Simulation summary

r²SCAN predicts that Zn2ScGe2 (space group P63/mmc, no. 194) (nonmagnetic calculation) has an average volume per atom of 18.9 A^3/atom. r²SCAN gives Ta2MgN4 (space group Cm, no. 8) a theoretical E_g of 1.09 eV. r²SCAN gives Co2Cu3Sr2N3 (space group P42/mmc, no. 131) a maximum magnetic moment on an individual atom of 1.85 μB, a saturation magnetic polarisation J_s of 0.33 T, an unsigned degree of spin polarisation at E_F of 90 % and an E(lowest non-FM order) − E(FM) of 5 meV per magnetic atom. r²SCAN gives SrPbSb2O8 (space group P-1) a ΔH_f of -1.69 eV atom⁻¹. r²SCAN predicts that V3MnCa2O6 (space group C2/m, no. 12) (remark: the magnetic order is undecided) has a maximum magnetic moment on an individual atom of 4.14 μB, a saturation magnetic polarisation J_s of 0.18 T and an E(lowest non-FM order) − E(FM) of -197 meV per magnetic atom. LAK predicts that ZnSi3P2 (space group C2) has a K_0 of 92 GPa. HSE gives Mo5O14Cl2 (space group P21, no. 4) a theoretical direct band gap of 2.85 eV. r²SCAN predicts that the (01-11) surface of CaMg2N2 (space group P-3m1) has a surface energy γ of 1.04 J/m^2. r2SCAN+rVV10 predicts that Mg10MnBi6Te2 (space group P3m1) has a magnetisation μ₀M with spins free to rotate of 0.00 T and a net magnetization per magnetic atom after relaxation of the spin directions of 0.00 μB. r2SCAN+rVV10 predicts that WPtCl6 (space group P-3, no. 147) has a ΔH_f of -0.90 eV atom⁻¹. HSE06 fit to orders gives Ir2Sc2FeNa3O9 (space group P-6m2, no. 187) (transition: Néel) a Weiss temperature θ from exchange constants fitted to HSE06 spin-configuration energies of -1447 K. r2SCAN+rVV10 predicts that DyAl2PBr6 (space group Ccce) has a ΔH_f of -1.36 eV atom⁻¹. r²SCAN gives a (11-20)-oriented Os3V2Ti3 surface (space group R-3m, no. 166) a surface energy γ of 2.88 J/m^2. r2SCAN+rVV10 predicts that Y2SbO5 (space group P21, no. 4) has a ΔH_f of -3.09 eV atom⁻¹. r²SCAN predicts that Ni5Co (space group P-62m, no. 189) has a ΔH_f of 0.03 eV atom⁻¹. r²SCAN gives the (001) surface of GaTi2SbO8 (space group P2/m) a surface energy γ of 0.80 J/m^2.